At the r2SCAN + T-matrix and Boltzmann transport level, substitutional P on the O site in β-Ga₂O₃ [C2/m, #12] (3-coordinated O site shared by two Ga tetrahedra, net charge -1, phosphorus shifted off the lattice site, phonon–carrier scattering omitted, N_defect = 1×10^20 cm^-3) (remark: this method missed its lab check on dopants that give free carriers; the longest shear waves are probably too slow) shows an average defect scattering rate of 1 THz phonons from mass contrast alone of 0.0035 ns⁻¹.
According to PBEsol (partly with r2SCAN force constants) + T-matrix and Boltzmann transport, Ge on C's site in 3C-SiC [F-43m] (neutral, 1e20 defects/cm³) (remark: the same calculation in r2SCAN missed its lab check) has an average defect scattering rate of 2 THz phonons from mass contrast alone of 0.41 ns⁻¹, an average defect scattering rate of 3 THz phonons from mass contrast alone of 2.8 ns⁻¹, an average defect scattering rate of 4 THz phonons from mass contrast alone of 15 ns⁻¹, an average defect scattering rate of 6 THz phonons from mass contrast alone of 220 ns⁻¹, an average defect scattering rate of 8 THz phonons from mass contrast alone of 92 ns⁻¹ and an average defect scattering rate of 12 THz phonons from mass contrast alone of 66 ns⁻¹.
At the PBEsol (partly with r2SCAN force constants) + T-matrix and Boltzmann transport level, substitutional Zn on the Al site in α-Al₂O₃ [R-3c, #167] (defect charge -1, concentration 1e20 cm⁻³, carrier-phonon scattering not included) (remark: the same calculation in r2SCAN missed its lab check on dopants that give free carriers) shows an average defect scattering rate of 2 THz phonons from mass contrast alone of 0.19 ns⁻¹, an average defect scattering rate of 3 THz phonons from mass contrast alone of 1.2 ns⁻¹, an average defect scattering rate of 4 THz phonons from mass contrast alone of 6.1 ns⁻¹, an average defect scattering rate of 6 THz phonons from mass contrast alone of 100 ns⁻¹, an average defect scattering rate of 8 THz phonons from mass contrast alone of 76 ns⁻¹ and an average defect scattering rate of 12 THz phonons from mass contrast alone of 34 ns⁻¹.
According to r2SCAN + T-matrix and Boltzmann transport, a substitutional Li impurity in C [Fd-3m, #227] (net charge +1, 2 unpaired e⁻, Li relaxes away from the ideal site, 1E20 defects/cc, no scattering by free electrons or holes) (remark: this method missed its lab check on dopants that give free carriers; leaves out scattering by the defect's spin or reorientation; rough, as an atom is too loosely held to be harmonic) has an average defect scattering rate of 4 THz phonons from mass contrast alone of 0.0074 ns⁻¹, an average defect scattering rate of 6 THz phonons from mass contrast alone of 0.038 ns⁻¹, an average defect scattering rate of 8 THz phonons from mass contrast alone of 0.12 ns⁻¹, an average defect scattering rate of 12 THz phonons from mass contrast alone of 0.66 ns⁻¹, an average defect scattering rate of 16 THz phonons from mass contrast alone of 2.7 ns⁻¹ and an average defect scattering rate of 24 THz phonons from mass contrast alone of 14 ns⁻¹.
At the PBEsol (partly with r2SCAN force constants) + T-matrix and Boltzmann transport level, substitutional K on the Al site in AlN (defect charge -2, concentration 1e20 cm⁻³, carrier-phonon scattering not included) (remark: the same calculation in r2SCAN missed its lab check on dopants that give free carriers) shows an average defect scattering rate of 2 THz phonons from mass contrast alone of 0.028 ns⁻¹, an average defect scattering rate of 3 THz phonons from mass contrast alone of 0.16 ns⁻¹, an average defect scattering rate of 4 THz phonons from mass contrast alone of 0.61 ns⁻¹, an average defect scattering rate of 6 THz phonons from mass contrast alone of 6.8 ns⁻¹, an average defect scattering rate of 8 THz phonons from mass contrast alone of 17 ns⁻¹ and an average defect scattering rate of 12 THz phonons from mass contrast alone of 15 ns⁻¹.
According to r2SCAN + T-matrix and Boltzmann transport, substitutional Ta on the B site in BN [F-43m, #216] (defect charge +2, concentration 1e20 cm⁻³, carrier-phonon scattering not included) (remark: this method missed its lab check on dopants that give free carriers) has an average defect scattering rate of 3 THz phonons from mass contrast alone of 8.9 ns⁻¹, an average defect scattering rate of 4 THz phonons from mass contrast alone of 76 ns⁻¹, an average defect scattering rate of 6 THz phonons from mass contrast alone of 590 ns⁻¹, an average defect scattering rate of 8 THz phonons from mass contrast alone of 110 ns⁻¹, an average defect scattering rate of 12 THz phonons from mass contrast alone of 55 ns⁻¹ and an average defect scattering rate of 16 THz phonons from mass contrast alone of 54 ns⁻¹.
According to HSE06 (partly with r2SCAN force constants) + T-matrix and Boltzmann transport, substitutional Zn on the In site in c-In₂O₃ (In site with C2 symmetry, charge state -1, free-carrier scattering neglected, defect concentration 1 × 10²⁰ cm⁻³) (remark: the same calculation in r2SCAN missed its lab check on dopants that give free carriers) has an average defect scattering rate of 0.5 THz phonons from mass contrast alone of 0.0027 ns⁻¹, an average defect scattering rate of 1 THz phonons from mass contrast alone of 0.042 ns⁻¹, an average defect scattering rate of 1.5 THz phonons from mass contrast alone of 0.21 ns⁻¹, an average defect scattering rate of 2 THz phonons from mass contrast alone of 0.67 ns⁻¹, an average defect scattering rate of 3 THz phonons from mass contrast alone of 4.1 ns⁻¹ and an average defect scattering rate of 4 THz phonons from mass contrast alone of 18 ns⁻¹.
At the PBEsol (partly with r2SCAN force constants) + T-matrix and Boltzmann transport level, substitutional Gd on the Ga site in GaAs (charge state 0, 1×10²⁰ defects per cm³) (remark: the same calculation in r2SCAN missed its lab check; from a small supercell, whose images affect the defect strongly) shows an average defect scattering rate of 0.5 THz phonons from mass contrast alone of 0.023 ns⁻¹, an average defect scattering rate of 1 THz phonons from mass contrast alone of 0.64 ns⁻¹, an average defect scattering rate of 1.5 THz phonons from mass contrast alone of 15 ns⁻¹, an average defect scattering rate of 2 THz phonons from mass contrast alone of 35 ns⁻¹, an average defect scattering rate of 3 THz phonons from mass contrast alone of 17 ns⁻¹ and an average defect scattering rate of 4 THz phonons from mass contrast alone of 8.1 ns⁻¹.
According to PBEsol (partly with r2SCAN force constants) + T-matrix and Boltzmann transport, substitutional Hf on the Si site in β-Si₃N₄ [P6₃/m, #176] (charge state 0, 1×10²⁰ defects per cm³) (remark: the same calculation in r2SCAN missed its lab check; this method makes the pure crystal's conductivity far too high) has an average defect scattering rate of 2 THz phonons from mass contrast alone of 7.8 ns⁻¹, an average defect scattering rate of 3 THz phonons from mass contrast alone of 94 ns⁻¹, an average defect scattering rate of 4 THz phonons from mass contrast alone of 390 ns⁻¹, an average defect scattering rate of 6 THz phonons from mass contrast alone of 130 ns⁻¹, an average defect scattering rate of 8 THz phonons from mass contrast alone of 79 ns⁻¹ and an average defect scattering rate of 12 THz phonons from mass contrast alone of 66 ns⁻¹.
At the PBEsol (partly with r2SCAN force constants) + T-matrix and Boltzmann transport level, Sb on Al's site in zinc-blende AlP [F-43m] (neutral, 1e20 defects/cm³) (remark: the same calculation in r2SCAN missed its lab check; from a small supercell, whose images affect the defect strongly; the force constants are rough) shows an average defect scattering rate of 1 THz phonons from mass contrast alone of 0.68 ns⁻¹, an average defect scattering rate of 1.5 THz phonons from mass contrast alone of 6.0 ns⁻¹, an average defect scattering rate of 2 THz phonons from mass contrast alone of 57 ns⁻¹, an average defect scattering rate of 3 THz phonons from mass contrast alone of 100 ns⁻¹, an average defect scattering rate of 4 THz phonons from mass contrast alone of 48 ns⁻¹ and an average defect scattering rate of 6 THz phonons from mass contrast alone of 40 ns⁻¹.
According to PBEsol (partly with r2SCAN force constants) + T-matrix and Boltzmann transport, substitutional Nb on the Ga site in ZnInGaO₄ [R3m, #160] (ordered model, q = +2, n_def = 1×10²⁰ cm⁻³, without phonon-carrier scattering) (remark: the same calculation in r2SCAN missed its lab check on dopants that give free carriers; the real, disordered material conducts heat much less well) has an average defect scattering rate of 0.5 THz phonons from mass contrast alone of 0.00069 ns⁻¹, an average defect scattering rate of 1 THz phonons from mass contrast alone of 0.011 ns⁻¹, an average defect scattering rate of 1.5 THz phonons from mass contrast alone of 0.062 ns⁻¹, an average defect scattering rate of 2 THz phonons from mass contrast alone of 0.20 ns⁻¹, an average defect scattering rate of 3 THz phonons from mass contrast alone of 0.53 ns⁻¹ and an average defect scattering rate of 4 THz phonons from mass contrast alone of 5.5 ns⁻¹.
According to PBEsol (partly with r2SCAN force constants) + T-matrix and Boltzmann transport, Hf on Si's site in diamond cubic Si [Fd-3m] (neutral, Hf relaxed off the site, 1e20 defects/cm³) (remark: the same calculation in r2SCAN missed its lab check; from a small supercell, whose images affect the defect strongly) has an average defect scattering rate of 1 THz phonons from mass contrast alone of 1.3 ns⁻¹, an average defect scattering rate of 1.5 THz phonons from mass contrast alone of 13 ns⁻¹, an average defect scattering rate of 2 THz phonons from mass contrast alone of 210 ns⁻¹, an average defect scattering rate of 3 THz phonons from mass contrast alone of 83 ns⁻¹, an average defect scattering rate of 4 THz phonons from mass contrast alone of 50 ns⁻¹ and an average defect scattering rate of 6 THz phonons from mass contrast alone of 58 ns⁻¹.
According to PBEsol (partly with r2SCAN force constants) + T-matrix and Boltzmann transport, substitutional vanadium on the In site in InP (defect conc. 1E20/cm³, zero charge, 2 unpaired e⁻) (remark: the same calculation in r2SCAN missed its lab check; leaves out scattering by the defect's spin or reorientation) has an average defect scattering rate of 0.5 THz phonons from mass contrast alone of 0.018 ns⁻¹, an average defect scattering rate of 1 THz phonons from mass contrast alone of 0.36 ns⁻¹, an average defect scattering rate of 1.5 THz phonons from mass contrast alone of 3.2 ns⁻¹, an average defect scattering rate of 2 THz phonons from mass contrast alone of 22 ns⁻¹ and an average defect scattering rate of 3 THz phonons from mass contrast alone of 30 ns⁻¹.
According to r2SCAN + T-matrix and Boltzmann transport, substitutional Sn on the Ga site in GaN (defect charge +1, concentration 1e20 cm⁻³, carrier-phonon scattering not included) (remark: this method missed its lab check on dopants that give free carriers) has an average defect scattering rate of 1 THz phonons from mass contrast alone of 0.024 ns⁻¹, an average defect scattering rate of 1.5 THz phonons from mass contrast alone of 0.13 ns⁻¹, an average defect scattering rate of 2 THz phonons from mass contrast alone of 0.50 ns⁻¹, an average defect scattering rate of 3 THz phonons from mass contrast alone of 4.8 ns⁻¹, an average defect scattering rate of 4 THz phonons from mass contrast alone of 39 ns⁻¹ and an average defect scattering rate of 6 THz phonons from mass contrast alone of 21 ns⁻¹.
At the r2SCAN + T-matrix and Boltzmann transport level, substitutional Al on the Hf site in m-HfO₂ (defect charge -1, concentration 1e20 cm⁻³, carrier-phonon scattering not included) (remark: this method missed its lab check on dopants that give free carriers; the host's anharmonic force constants fit less well than usual) shows an average defect scattering rate of 1.5 THz phonons from mass contrast alone of 0.73 ns⁻¹, an average defect scattering rate of 2 THz phonons from mass contrast alone of 2.2 ns⁻¹, an average defect scattering rate of 3 THz phonons from mass contrast alone of 13 ns⁻¹, an average defect scattering rate of 4 THz phonons from mass contrast alone of 37 ns⁻¹, an average defect scattering rate of 6 THz phonons from mass contrast alone of 51 ns⁻¹ and an average defect scattering rate of 8 THz phonons from mass contrast alone of 19 ns⁻¹.